rev-vdW-DF2 gives the band of the antisymmetric C-H stretch of CH3 bonded to Si (6 modes per cell) at the reacting site after the step N-H* + SiMe3(NMe2) → N-SiMe3* + HNMe2 on (NH2 + H)/Si(100)-(2×1) with one pair on every dimer and all pairs oriented alike along the row (cell area 1.2 nm²) (remark: the product may have lower forms) an intensity-weighted band centre (harmonic) of 3004 cm-1.
DFT (PBEsol) predicts that the band of the Si-O stretch of OH bonded to Si (mixed with the motion of the slab's own bonds; one mode per cell) at the reacting site after the step O-H* + SiMe3Cl → O-SiMe2Cl* + CH4 on a-SiO2 with 4.1 surface OH sites per nm² (cell area 1.5 nm²) (remark: such values missed their lab check in r2SCAN+rVV10; one small patch, and a learned potential made the glass; the product may have lower forms; less sure, as it couples to atoms that were held) has a harmonic frequency ω of 903 cm-1.